formula & system & theory & remark & result \\
\hline
amorphous oxide with a metal composition of In:Ga:Zn = 4:2:3 & Ga atom (bonded to 4 O at 1.79 to 1.87 Å), sample 4, generated by quenching, no defect introduced & DFT (r2SCAN) & such values missed their lab check; a learned potential made the glass & quadrupole coupling C_Q of ⁷¹Ga 16.7 MHz; field-gradient asymmetry η 0.68 \\
AlMe2Cl adsorbed on bare wurtzite ZnO(10-10) & not dissociated, surface concentration 0.75E14 cm-2 & r2SCAN+rVV10 & not checked against measurements; counts from the monomer, though the vapour can be largely dimers; at best metastable, as a reacted form is lower in r2SCAN+rVV10 & adsorption energy (negative if bound) -2.87 eV \\